Relaxed structures from a DFT study of these cases:
- a Si vacancy with added 3 H near the interface of Si3N4 on Si(001)
- a Si vacancy near the interface of Si3N4 on Si(001)

They can include metastable forms and reference structures, such as a clean host or a free molecule. Learned potentials proposed many of the starting structures, and made any amorphous part.

A periodic cell (H21N72Si162, net moment 1 μB), relaxed in r2SCAN:
255
Lattice="11.5491 0 0 0 11.5491 0 0.5542 0.4135 28.1478" pbc="T T T"
N 6.862 3.534 0.028
Si 6.562 8.953 0.044
N 11.401 5.031 0.1
N 6.556 10.641 0.123
H 0.11 5.993 0.282
N 4.038 3.93 0.47
N 4.157 0.225 0.577
Si 9.715 0.461 0.796
Si 9.92 4.563 0.983
Si 9.719 8.472 0.97
Si 2.48 3.456 1.149
Si 5.643 3.797 1.215
Si 2.549 11.516 1.237
Si 2.817 7.719 1.324
Si 5.647 11.414 1.414
Si 5.212 7.831 1.544
Si 9.969 2.37 2.216
Si 2.128 5.659 2.343
Si 9.771 6.394 2.378
Si 5.888 5.806 2.507
Si 9.635 10.207 2.483
Si 5.996 1.915 2.576
Si 2.167 9.631 2.571
Si 2.269 1.799 2.706
Si 5.719 9.675 2.928
Si 8.04 2.157 3.723
Si 0.188 6.052 3.699
Si 0.203 2.143 3.785
Si 7.876 6.047 3.771
Si 0.105 9.878 3.762
Si 3.97 5.767 3.887
Si 7.829 9.843 3.95
Si 4.149 1.924 4.053
Si 3.842 9.728 4.216
Si 0.19 4.102 5.105
Si 7.935 4.073 5.113
Si 0.175 7.923 5.138
Si 0.172 0.217 5.189
Si 7.899 0.264 5.222
Si 7.858 7.882 5.24
Si 4.052 3.92 5.298
Si 3.955 7.695 5.316
Si 4.009 0.114 5.489
Si 9.837 4.048 6.508
Si 9.819 7.853 6.546
Si 9.817 0.169 6.592
Si 2.069 4.022 6.56
Si 6.026 4.022 6.557
Si 2.028 7.84 6.611
Si 5.936 7.832 6.597
Si 2.018 0.194 6.684
Si 6.017 0.176 6.678
Si 9.823 2.139 7.907
Si 9.829 5.939 7.92
Si 9.817 9.761 7.945
Si 2.047 2.143 7.982
Si 5.985 2.135 7.973
Si 2.063 5.923 7.954
Si 5.976 5.923 7.953
Si 5.98 9.75 7.971
Si 2.075 9.76 7.973
Si 4.018 2.141 9.29
Si 7.921 2.132 9.303
Si 11.695 2.137 9.344
Si 4.017 5.946 9.281
Si 7.907 5.936 9.289
Si 11.72 5.919 9.329
Si 7.896 9.732 9.331
Si 11.725 9.736 9.348
Si 4.028 9.766 9.303
Si 4.03 0.174 10.595
Si 7.91 0.172 10.602
Si 11.727 0.164 10.626
Si 11.725 4.047 10.733
Si 4.011 4.057 10.673
Si 7.9 4.053 10.684
Si 4.024 7.837 10.693
Si 7.891 7.803 10.713
Si 11.734 7.804 10.736
Si 5.968 0.207 11.918
Si 2.116 0.191 11.957
Si 5.944 4.075 12.011
Si 9.816 11.662 11.976
Si 2.121 4.06 12.086
Si 9.802 4.053 12.073
Si 2.122 7.816 12.112
Si 5.946 7.801 12.07
Si 9.803 7.775 12.094
Si 6.026 9.831 13.246
Si 5.926 2.128 13.288
Si 9.833 2.053 13.273
Si 2.085 9.839 13.326
Si 2.17 2.088 13.352
Si 9.821 9.744 13.359
Si 5.903 5.891 13.534
Si 2.145 5.911 13.584
Si 9.791 5.901 13.56
Si 7.879 2.008 14.536
Si 4.093 9.938 14.515
Si 11.76 2.025 14.613
Si 7.889 9.721 14.685
Si 11.732 9.76 14.738
Si 4.074 2.203 14.755
Si 7.818 5.834 14.914
Si 11.741 5.904 14.935
Si 4.048 5.889 15.078
Si 7.872 11.705 15.932
Si 4.147 8.158 15.95
Si 11.536 11.729 15.992
Si 4.166 11.778 15.971
Si 7.862 3.733 16.081
Si 11.7 3.814 16.091
Si 7.784 7.849 16.155
Si 11.832 7.911 16.219
Si 3.996 3.808 16.559
H 2.846 0.306 16.654
H 9.652 9.778 17.111
Si 9.673 0.701 17.325
Si 9.789 3.17 17.295
Si 9.755 8.291 17.316
Si 2.359 8.511 17.354
Si 6.056 11.674 17.392
Si 5.91 8.496 17.466
H 1.791 10.739 17.546
Si 6.161 3.207 17.645
Si 1.785 3.443 17.74
H 2.169 1.147 18.159
N 2.095 10.028 18.211
N 6.077 10.103 18.179
N 6.273 1.532 18.457
N 1.613 1.879 18.588
N 2.76 7.343 18.561
N 5.648 7.339 18.737
H 6.379 6.635 18.81
N 9.789 4.019 18.883
N 6.632 4.323 18.95
H 11.578 7.228 18.949
H 6.801 10.063 18.908
N 1.288 4.633 18.956
Si 4.177 6.794 19.416
Si 9.94 11.182 19.448
N 3.996 5.066 19.46
N 11.131 9.916 19.476
Si 1.358 7.321 19.578
Si 9.824 8.736 19.622
Si 8.21 4.072 19.678
Si 11.308 4.295 19.778
Si 1.265 10.136 19.753
Si 0.786 1.425 20.081
N 8.747 10.101 20.138
Si 6.414 1.674 20.222
Si 5.352 4.277 20.199
N 10.68 0.903 20.268
Si 2.441 4.899 20.3
H 10.051 1.675 20.463
N 7.815 2.623 20.624
N 1.672 8.743 20.553
N 5.093 2.681 20.699
N 0.493 2.986 20.686
N 1.628 11.552 20.744
N 1.742 6.345 20.877
H 4.013 10.242 20.87
N 9.285 7.778 20.987
N 8.372 5.061 21.09
H 6.119 8.636 21.073
N 4.17 7.158 21.19
N 10.928 5.108 21.289
N 5.995 0.554 21.515
Si 2.602 7.738 21.546
H 6.512 5.763 21.608
Si 8.346 9.226 21.606
N 5.774 5.073 21.678
Si 9.57 6.171 21.688
N 6.62 9.215 21.745
N 3.083 4.367 21.834
N 3.989 10.389 21.881
Si 8.282 3.602 22.003
Si 11.235 3.531 22.07
Si 4.877 1.786 22.161
Si 4.284 5.691 22.224
Si 2.65 11.469 22.208
Si 5.7 10.567 22.298
N 3.16 1.571 22.372
N 9.775 2.802 22.39
H 11.598 8.772 22.49
H 11.017 11.589 22.8
Si 2.496 3.102 22.852
N 11.31 7.981 23.056
N 2.422 8.08 23.131
N 0.81 3.051 23.231
N 8.966 9.55 23.235
N 9.275 6.434 23.422
N 7.979 3.819 23.718
N 5.435 2.033 23.817
Si 9.819 8.095 23.833
N 2.089 10.838 23.792
N 10.889 11.537 23.81
N 8.219 0.951 23.858
Si 9.096 2.425 23.909
N 4.215 5.944 23.926
Si 1.108 7.433 23.937
N 6.052 10.823 24.007
N 1.352 5.79 24.105
H 4.435 7.926 24.25
Si 9.227 11.09 24.179
Si 2.67 9.254 24.325
Si 6.585 0.883 24.445
N 3.076 3.526 24.388
H 0.59 5.283 24.548
Si 8.384 5.338 24.484
N 4.304 8.826 24.701
Si 2.82 5.202 24.755
Si 0.799 11.542 24.769
Si 11.975 2.743 24.852
N 7.034 6.307 24.893
Si 5.49 5.64 25.028
N 10.267 2.516 25.081
Si 4.465 2.796 25.074
N 1.408 8.436 25.334
Si 5.56 9.771 25.294
N 1.292 1.486 25.535
N 10.098 8.4 25.558
N 5.238 4.137 25.799
N 11.941 4.082 25.915
N 8.81 10.841 25.856
N 9.113 4.899 26.014
N 11.889 10.716 26.143
N 6.577 1.011 26.189
N 3.925 1.729 26.318
Si 10.298 3.73 26.256
N 6.983 8.843 26.287
Si 11.665 9.038 26.264
Si 8.821 9.229 26.356
N 2.811 5.336 26.496
Si 6.763 7.079 26.452
N 4.75 10.58 26.527
N 5.189 6.519 26.581
Si 2.306 1.716 26.942
Si 5.038 0.635 27.004
H 4.038 10.039 26.999
Si 8.002 11.941 27.032
Si 4.439 5.06 27.078
Si 1.414 4.574 27.169
H 10.24 3.264 27.639
Si 8.583 5.091 27.685
N 7.787 6.588 27.697
Si 11.999 11.078 27.822
N 9.034 1.331 27.903
N 2.056 3.178 27.944
H 2.986 8.314 28.042
N 11.605 9.251 28.029
N 2.039 11.881 27.995
H 7.758 2.98 28.118
H 8.384 7.318 28.077
N 8.845 9.005 28.066

A periodic cell (H21N72Si162, charge +1), relaxed in r2SCAN:
255
Lattice="11.5491 0 0 0 11.5491 0 0.5542 0.4135 28.1478" pbc="T T T"
N 6.863 3.532 0.029
Si 6.561 8.953 0.047
N 11.403 5.029 0.104
N 6.556 10.641 0.125
H 0.106 5.996 0.275
N 4.039 3.931 0.472
N 4.158 0.226 0.579
Si 9.716 0.46 0.796
Si 9.921 4.563 0.984
Si 9.719 8.471 0.972
Si 2.482 3.455 1.15
Si 5.643 3.796 1.215
Si 2.551 11.516 1.24
Si 2.818 7.719 1.324
Si 5.648 11.415 1.415
Si 5.213 7.831 1.546
Si 9.971 2.37 2.216
Si 2.13 5.659 2.343
Si 9.773 6.394 2.379
Si 5.889 5.806 2.507
Si 9.636 10.207 2.484
Si 5.999 1.915 2.576
Si 2.17 9.63 2.573
Si 2.272 1.8 2.709
Si 5.721 9.675 2.929
Si 8.043 2.158 3.721
Si 0.191 6.053 3.698
Si 0.206 2.144 3.784
Si 7.877 6.047 3.77
Si 0.106 9.879 3.761
Si 3.972 5.766 3.886
Si 7.83 9.843 3.949
Si 4.154 1.925 4.054
Si 3.845 9.727 4.218
Si 0.193 4.104 5.103
Si 7.938 4.075 5.112
Si 0.178 7.923 5.135
Si 0.174 0.218 5.186
Si 7.902 0.265 5.219
Si 7.86 7.882 5.238
Si 4.057 3.922 5.299
Si 3.959 7.692 5.317
Si 4.013 0.114 5.489
Si 9.84 4.05 6.505
Si 9.822 7.854 6.542
Si 9.82 0.17 6.589
Si 2.073 4.023 6.557
Si 6.032 4.025 6.558
Si 2.031 7.841 6.608
Si 5.941 7.832 6.598
Si 2.021 0.195 6.681
Si 6.022 0.177 6.675
Si 9.826 2.14 7.901
Si 2.069 5.924 7.95
Si 9.834 5.941 7.917
Si 9.819 9.762 7.939
Si 2.051 2.143 7.977
Si 5.988 2.136 7.97
Si 5.983 5.925 7.959
Si 2.079 9.762 7.967
Si 5.984 9.751 7.968
Si 4.021 2.143 9.285
Si 7.926 2.135 9.297
Si 11.697 2.139 9.336
Si 4.02 5.948 9.279
Si 7.92 5.94 9.294
Si 11.726 5.92 9.323
Si 7.901 9.733 9.327
Si 11.728 9.736 9.34
Si 4.032 9.765 9.297
Si 4.037 0.174 10.586
Si 7.909 0.175 10.594
Si 11.732 0.165 10.614
Si 7.904 4.05 10.684
Si 11.732 4.049 10.726
Si 4.015 4.057 10.668
Si 4.03 7.839 10.689
Si 7.898 7.814 10.718
Si 11.744 7.806 10.729
Si 2.118 0.191 11.943
Si 5.971 0.209 11.915
Si 5.947 4.081 12.008
Si 9.822 11.666 11.963
Si 2.124 4.066 12.081
Si 9.813 4.064 12.069
Si 2.128 7.812 12.108
Si 5.95 7.8 12.067
Si 9.822 7.776 12.094
Si 6.027 9.832 13.237
Si 2.182 2.085 13.335
Si 5.919 2.132 13.278
Si 9.811 2.053 13.26
Si 2.099 9.843 13.312
Si 9.813 9.759 13.355
Si 5.901 5.893 13.533
Si 2.149 5.912 13.585
Si 9.791 5.906 13.562
Si 7.87 2.019 14.534
Si 4.099 9.934 14.514
Si 11.771 2.057 14.597
Si 7.886 9.71 14.683
Si 11.759 9.723 14.741
Si 4.074 2.217 14.754
Si 7.814 5.837 14.91
Si 11.742 5.905 14.93
Si 4.048 5.888 15.08
Si 11.314 11.727 15.846
Si 4.176 0.236 15.95
Si 4.145 8.155 15.95
Si 7.873 11.702 15.908
Si 7.85 3.741 16.082
Si 11.695 3.824 16.099
Si 7.78 7.845 16.16
Si 11.823 7.896 16.241
H 2.848 0.327 16.632
Si 3.993 3.811 16.569
H 9.651 9.777 17.109
Si 9.779 3.196 17.297
Si 9.745 8.291 17.324
Si 9.65 0.732 17.366
Si 2.36 8.51 17.355
Si 6.061 11.677 17.403
Si 5.904 8.495 17.467
H 1.985 10.802 17.569
Si 6.157 3.211 17.653
Si 1.782 3.441 17.743
H 2.216 1.156 18.196
N 2.104 10.03 18.213
N 6.077 10.106 18.174
N 6.278 1.532 18.457
N 1.585 1.859 18.563
N 2.751 7.336 18.554
N 5.638 7.342 18.734
H 6.386 6.662 18.844
N 9.784 4.027 18.883
H 11.571 7.22 18.946
H 6.77 10.062 18.931
N 6.628 4.323 18.952
N 1.283 4.626 18.956
Si 4.17 6.79 19.416
N 3.991 5.062 19.454
N 11.127 9.911 19.471
Si 9.936 11.165 19.476
Si 1.351 7.315 19.577
Si 9.818 8.726 19.631
Si 8.204 4.075 19.686
Si 11.304 4.294 19.784
Si 1.264 10.138 19.753
Si 0.779 1.422 20.08
N 8.741 10.094 20.143
Si 6.415 1.673 20.231
Si 5.346 4.275 20.203
N 10.669 0.907 20.256
Si 2.439 4.897 20.303
H 10.04 1.666 20.502
N 1.666 8.741 20.542
N 7.816 2.622 20.623
N 5.091 2.677 20.696
N 0.489 2.98 20.684
N 1.624 11.554 20.738
N 1.738 6.343 20.875
H 4.014 10.252 20.865
N 9.277 7.77 20.988
N 8.371 5.058 21.096
H 6.102 8.614 21.098
N 4.164 7.156 21.186
N 10.927 5.103 21.292
N 5.993 0.55 21.514
Si 2.597 7.74 21.544
H 6.514 5.757 21.613
Si 8.337 9.216 21.618
N 5.769 5.074 21.676
Si 9.57 6.167 21.697
N 6.614 9.211 21.747
N 3.083 4.365 21.832
N 3.985 10.389 21.877
Si 8.284 3.597 22.008
Si 11.235 3.526 22.075
Si 4.876 1.783 22.164
Si 4.28 5.691 22.228
Si 2.649 11.468 22.214
Si 5.695 10.564 22.304
N 3.158 1.57 22.368
N 9.775 2.792 22.387
H 11.595 8.784 22.512
H 11.018 11.576 22.804
Si 2.496 3.101 22.856
N 11.306 7.976 23.052
N 2.417 8.082 23.127
N 0.81 3.046 23.231
N 8.964 9.545 23.237
N 9.275 6.43 23.426
N 7.982 3.814 23.719
N 5.435 2.031 23.817
Si 9.819 8.09 23.841
N 2.086 10.837 23.79
N 10.888 11.531 23.814
N 8.218 0.947 23.857
Si 9.097 2.419 23.913
N 4.213 5.946 23.927
Si 1.105 7.43 23.936
N 6.049 10.822 24.009
N 1.351 5.787 24.102
Si 9.226 11.087 24.184
H 4.432 7.923 24.254
Si 2.667 9.252 24.326
Si 6.585 0.881 24.448
N 3.077 3.526 24.389
H 0.591 5.282 24.55
Si 8.383 5.334 24.49
N 4.302 8.827 24.698
Si 2.819 5.202 24.758
Si 0.798 11.541 24.773
Si 11.977 2.742 24.855
N 7.034 6.306 24.894
Si 5.49 5.641 25.03
N 10.269 2.514 25.081
Si 4.465 2.796 25.077
N 1.405 8.434 25.331
Si 5.559 9.769 25.298
N 1.294 1.484 25.537
N 10.098 8.399 25.561
N 5.238 4.138 25.799
N 11.942 4.082 25.916
N 8.809 10.84 25.859
N 9.113 4.896 26.016
N 11.892 10.714 26.147
N 6.577 1.01 26.191
N 3.925 1.729 26.32
Si 10.299 3.728 26.259
N 6.983 8.842 26.288
Si 11.665 9.037 26.267
Si 8.82 9.227 26.36
N 2.81 5.336 26.497
Si 6.764 7.079 26.454
N 4.748 10.58 26.53
N 5.188 6.52 26.581
Si 2.307 1.715 26.945
Si 5.038 0.634 27.006
H 4.036 10.039 27.003
Si 8.002 11.941 27.034
Si 4.439 5.061 27.08
Si 1.415 4.573 27.171
H 10.242 3.261 27.64
Si 8.583 5.09 27.687
N 7.787 6.587 27.699
Si 12.001 11.076 27.826
N 9.035 1.331 27.904
N 2.056 3.178 27.946
H 2.989 8.315 28.042
N 11.607 9.249 28.032
N 2.04 11.88 27.999
H 7.758 2.978 28.119
H 8.383 7.317 28.08
N 8.844 9.004 28.069

A periodic cell (H21N72Si162, net moment 1 μB), relaxed in r2SCAN:
255
Lattice="11.5491 0 0 0 11.5491 0 0.5542 0.4135 28.1478" pbc="T T T"
N 6.87 3.536 0.033
Si 6.566 8.954 0.037
N 11.41 5.027 0.108
N 6.565 10.643 0.127
H 0.106 5.997 0.271
N 4.043 3.927 0.472
N 4.162 0.227 0.579
Si 9.721 0.459 0.795
Si 9.924 4.563 0.982
Si 9.722 8.475 0.965
Si 2.485 3.453 1.147
Si 5.646 3.797 1.215
Si 2.553 11.517 1.236
Si 2.818 7.72 1.323
Si 5.652 11.415 1.412
Si 5.215 7.834 1.54
Si 9.97 2.369 2.22
Si 2.129 5.659 2.344
Si 9.773 6.396 2.381
Si 5.887 5.809 2.507
Si 9.636 10.205 2.487
Si 5.999 1.916 2.578
Si 2.166 9.631 2.572
Si 2.27 1.8 2.708
Si 5.72 9.674 2.928
Si 8.041 2.156 3.725
Si 0.189 6.051 3.7
Si 0.205 2.142 3.788
Si 7.876 6.047 3.77
Si 0.103 9.878 3.765
Si 3.969 5.767 3.887
Si 7.827 9.844 3.951
Si 4.151 1.924 4.053
Si 3.841 9.73 4.215
Si 0.188 4.103 5.11
Si 7.933 4.074 5.115
Si 0.172 7.922 5.142
Si 0.169 0.218 5.193
Si 7.898 0.264 5.225
Si 7.856 7.882 5.241
Si 4.049 3.92 5.299
Si 3.953 7.695 5.316
Si 4.008 0.114 5.492
Si 9.834 4.047 6.513
Si 9.814 7.853 6.549
Si 9.814 0.17 6.597
Si 2.068 4.021 6.563
Si 6.023 4.021 6.556
Si 2.025 7.842 6.612
Si 5.932 7.834 6.595
Si 2.017 0.195 6.687
Si 6.015 0.176 6.679
Si 9.817 2.139 7.914
Si 5.967 5.923 7.949
Si 9.823 5.938 7.926
Si 9.811 9.762 7.949
Si 2.044 2.143 7.986
Si 5.978 2.135 7.974
Si 2.062 5.924 7.955
Si 5.974 9.749 7.971
Si 2.072 9.762 7.976
Si 4.014 2.142 9.294
Si 7.911 2.133 9.307
Si 11.691 2.138 9.347
Si 4.015 5.946 9.283
Si 7.894 5.933 9.287
Si 11.719 5.92 9.331
Si 7.887 9.729 9.331
Si 4.024 9.764 9.305
Si 11.719 9.736 9.35
Si 4.022 0.173 10.597
Si 7.892 0.17 10.6
Si 11.722 0.165 10.627
Si 11.724 4.049 10.735
Si 4.005 4.057 10.676
Si 7.878 4.055 10.689
Si 4.022 7.835 10.694
Si 7.883 7.799 10.709
Si 11.738 7.806 10.738
Si 5.953 0.204 11.928
Si 2.11 0.189 11.96
Si 5.928 4.066 12.031
Si 9.799 11.662 11.963
Si 2.12 4.061 12.091
Si 9.79 4.066 12.06
Si 2.127 7.817 12.119
Si 5.943 7.795 12.075
Si 9.798 7.767 12.085
Si 9.792 2.067 13.243
Si 5.886 2.115 13.313
Si 9.807 9.737 13.333
Si 2.082 9.84 13.332
Si 6.017 9.824 13.251
Si 2.145 2.088 13.355
Si 5.893 5.891 13.545
Si 2.143 5.913 13.59
Si 9.794 5.905 13.563
Si 7.858 2.008 14.536
Si 4.091 9.938 14.54
Si 11.707 2.044 14.567
Si 7.889 9.72 14.68
Si 11.705 9.754 14.708
Si 4.029 2.177 14.796
Si 7.818 5.832 14.915
Si 11.748 5.916 14.953
Si 4.04 5.892 15.099
Si 7.945 11.705 15.928
Si 4.136 8.158 15.97
Si 11.582 11.734 15.951
Si 4.22 11.757 16.019
Si 7.87 3.732 16.082
Si 11.705 3.811 16.082
Si 7.8 7.848 16.148
Si 11.855 7.945 16.218
Si 3.99 3.803 16.576
H 1.31 11.751 16.669
H 3.085 11.649 16.963
H 9.635 9.78 17.115
Si 9.735 0.697 17.32
Si 9.803 3.168 17.297
Si 9.773 8.297 17.319
Si 2.391 8.643 17.429
Si 6.135 11.673 17.378
Si 5.921 8.496 17.469
Si 6.172 3.205 17.649
Si 1.786 3.42 17.751
H 2.063 1.089 18.135
N 2.069 10.081 18.207
N 6.124 10.102 18.164
N 6.307 1.532 18.454
N 1.611 1.874 18.598
N 2.78 7.357 18.554
N 5.662 7.349 18.745
H 6.397 6.652 18.834
N 9.798 4.017 18.883
N 6.641 4.323 18.95
N 1.294 4.622 18.95
H 11.6 7.241 18.941
H 6.813 10.05 18.925
Si 4.181 6.803 19.416
N 4.008 5.071 19.456
N 11.145 9.91 19.49
Si 9.964 11.176 19.45
Si 1.379 7.361 19.574
Si 9.845 8.738 19.625
Si 8.22 4.073 19.68
Si 1.31 10.142 19.709
Si 11.319 4.293 19.78
Si 0.794 1.421 20.091
N 8.756 10.102 20.132
Si 6.428 1.675 20.223
Si 5.359 4.279 20.197
N 10.684 0.903 20.278
Si 2.448 4.909 20.289
H 10.051 1.676 20.455
N 7.824 2.627 20.629
N 1.653 8.757 20.595
N 5.102 2.68 20.693
N 0.497 2.985 20.693
N 1.632 11.555 20.755
N 1.75 6.352 20.86
H 4.006 10.221 20.88
N 9.295 7.78 20.99
N 8.379 5.065 21.09
H 6.121 8.627 21.086
N 4.176 7.161 21.195
N 10.935 5.11 21.29
N 6.004 0.556 21.515
Si 2.602 7.742 21.549
H 6.516 5.763 21.609
Si 8.353 9.23 21.599
N 5.779 5.072 21.679
Si 9.579 6.173 21.686
N 6.628 9.218 21.743
N 3.086 4.373 21.83
N 3.995 10.389 21.889
Si 8.287 3.608 22.005
Si 11.242 3.534 22.072
Si 4.881 1.786 22.156
Si 4.287 5.694 22.221
Si 2.649 11.469 22.202
Si 5.704 10.569 22.295
N 3.168 1.572 22.377
N 9.78 2.811 22.397
H 11.613 8.726 22.435
Si 2.501 3.105 22.847
H 11.029 11.578 22.8
N 11.322 7.984 23.061
N 2.439 8.067 23.143
N 0.815 3.055 23.236
N 8.971 9.555 23.233
N 9.278 6.438 23.421
N 7.982 3.823 23.722
N 5.442 2.034 23.816
Si 9.827 8.101 23.826
N 2.096 10.837 23.797
N 10.896 11.541 23.811
N 8.225 0.954 23.86
Si 9.1 2.43 23.911
N 4.222 5.942 23.928
Si 1.116 7.433 23.94
N 6.058 10.825 24.008
N 1.356 5.789 24.111
Si 9.235 11.092 24.175
H 4.442 7.928 24.256
Si 2.676 9.253 24.324
Si 6.59 0.885 24.442
N 3.082 3.526 24.387
H 0.592 5.279 24.541
Si 8.39 5.344 24.482
N 4.309 8.825 24.713
Si 2.826 5.201 24.753
Si 0.806 11.54 24.767
Si 11.978 2.742 24.852
N 7.039 6.31 24.897
Si 5.496 5.639 25.027
N 10.268 2.516 25.087
Si 4.47 2.797 25.069
N 1.415 8.434 25.34
Si 5.565 9.775 25.292
N 1.294 1.485 25.539
N 10.104 8.401 25.556
N 5.245 4.135 25.8
N 11.944 4.08 25.921
N 8.817 10.844 25.856
N 9.119 4.905 26.016
N 11.892 10.717 26.144
N 6.583 1.013 26.191
N 3.93 1.731 26.318
Si 10.301 3.733 26.256
N 6.99 8.844 26.29
Si 11.67 9.039 26.26
Si 8.828 9.23 26.352
N 2.817 5.333 26.498
Si 6.767 7.079 26.453
N 4.762 10.58 26.535
N 5.194 6.516 26.586
Si 2.311 1.716 26.938
Si 5.044 0.638 27.002
H 4.033 10.046 26.989
Si 8.009 11.942 27.028
Si 4.445 5.057 27.077
Si 1.42 4.573 27.169
H 10.233 3.272 27.642
Si 8.587 5.095 27.683
N 7.788 6.591 27.703
Si 12.005 11.076 27.82
N 9.039 1.33 27.907
N 2.06 3.177 27.947
H 2.989 8.315 28.041
N 11.611 9.251 28.031
N 2.043 11.882 27.997
H 7.762 2.982 28.118
H 8.391 7.32 28.075
N 8.85 9.007 28.065
